DFT (r2SCAN) gives Sr₄Se₃ in R3̄m a ρ_calc of 4.00 g/cm^3, an energy relative to competing phases of 43 meV atom⁻¹, a cohesive energy (E_coh) of 4.10 eV atom⁻¹ and a density of states at the Fermi level of 0.19 per eV per atom. r2SCAN+rVV10 predicts that chalcopyrite zinc tin phosphide has a ρ_calc of 4.57 g/cm^3, an energy relative to competing phases of -31 meV atom⁻¹ and a cohesive energy (E_coh) of 3.32 eV atom⁻¹. Measurements on ZnSnP2 (I-42d) find a density of 4.52 g/cm³ (chalcopyrite, 298 K, X-ray). DFT (r2SCAN) gives Hf2AlC MAX phase in P63/mmc a ρ_calc of 9.93 g/cm^3, an energy relative to competing phases of 22 meV atom⁻¹ and a density of states at the Fermi level of 0.27 per eV per atom. When Hf2AlC (P63/mmc) is measured, the density is 9.94 g/cm³ (theoretical density from lattice parameters). DFT (r2SCAN) predicts that TiSnSb in Fddd has a ρ_calc of 7.31 g/cm^3, a cohesive energy (E_coh) of 3.83 eV atom⁻¹ and a density of states at the Fermi level of 0.52 per eV per atom.